Crystal	Space group	System	Functional	Remark	Result	lab value
La2Zn2PSbO2	P4mm	+3% [100] uniaxial strain	PET-OMAD-S (machine-learned potential)	-	E_strain 4.010 meV/atom; uniaxial stress σ (positive in tension) 2.230 GPa	-
RbMgSbI6	P312	-	BEEF-vdW	-	atomic volume 47.8 Å3/atom	-
SnZrSi2O7	C2	at the lattice parameters of SnZrGe2O7	B3LYP	-	calculated minimum vertical band gap 4.670 eV	-
VS2	R3m	-2.4% uniaxial strain along [1-100]	r2SCAN+D3(BJ)	-	average lateral strain 0.551 %	-
Nb4ZnGeC2	P-6m2	-	DFT (PBEsol)	-	elastic stiffness coefficient c33 257.8 GPa; elastic stiffness coefficient c44 127.8 GPa; ν_VRH 0.267; longitudinal sound speed in the polycrystalline material 6.423 km s⁻¹; transverse sound velocity vt of the polycrystalline aggregate 3.620 km s⁻¹; Debye temperature from elastic wave velocities 495.5 K	-
magnesium cadmium oxide (MgCdO2)	Pmmn	-	RPA@r2SCAN	-	energy relative to the R-3m phase 7.73 meV/atom	-
anatase titanium dioxide	-	-	DFT-LDA	-	ΔEf -3.39 eV/atom	formation enthalpy -938.7 kJ/mol, or -3.243 eV/atom (anatase, 298.15 K)
Ti2GeO	R3m	-	MACE-MPA-0 (machine-learned potential)	doubtful: it relaxed to a cell whose proportions differ from the given one's by over 8%	lowest zone-center optical phonon frequency (negative if imaginary) 116.7 cm⁻¹	-